Computed values

crystal & system & method & remark & result \\
\hline
Cr segregant at the Ti-terminated Ru(0001)/TiN(111) coincidence interface & substituting on the most compressed Ru site, one solute atom per 1.01 nm², matched at 16:13 surface cells, rotated by 13.9°, TiN strained by 0.3% and 0.3% & DFT-r2SCAN & not checked against measurements; an idealized interface, with no sites tried inside the TiN & segregation energy from a substitutional site in bulk Ru (negative if bound) -0.09 eV \\
otherwise clean GaP(110) & reaction AsH2* → AsH* + H* (decomposition of an adsorbed fragment; the group's H moves to a surface P atom that is three or more bonds from its site, and its As atom bonds to a surface P atom that is three or more bonds from its site) at two bonded surface atoms (Ga-AsH2 and P-H), 1.25 nm² cell & r²SCAN+rVV10 & - & length of the new H-P bond in the product 1.42 Å; length of the new As-P bond in the product 2.82 Å \\
H-free a-SiO_xC_y with 9 at.% C (cell composition Si$_{42}$C$_{10}$O$_{64}$) & reaction Si-O + H2S → Si-SH + H-O of one molecule with one Si-O bond, at one 1.63 Å bond picked as typical, with the attacked Si bonded to 4 O, and the leaving O to 2 Si at an angle of 134° to the bond & r²SCAN+rVV10 & not checked against measurements; the glass is a bond-switching model & energy of the molecule beside the bond before it reacts (relative to the free gas and the empty glass) -0.49 eV \\
amorphous Ga-Zn mixed oxide with a molar Ga-to-Zn ratio of 2:1 & O atom (neighbours Ga at 1.89 Å (which has 4 O), Ga at 1.90 Å (4 O), Ga at 2.00 Å (5 O)), defect-free, quenched sample 7 & HSE06 ΔSCF on r²SCAN geometries & not checked against measurements; a learned potential made the glass & core-level O 1s binding-energy shift (relative to its element's mean in the defect-free film) 0.75 eV \\